DFT results

According to DFT (LDA), the In₂SbBi(010) surface (P2₁/m, No. 11) (t_film = 9.7 Å) (remark: doubtful) has a density of states within about 0.2 eV of the Fermi energy of 0.364 states/eV per atom. At the DFT (r2SCAN) level, the (110) surface of beta1-NiZn (P4/mmm) (9.4 Å film) shows a surface energy γ of 1.9 J/m2.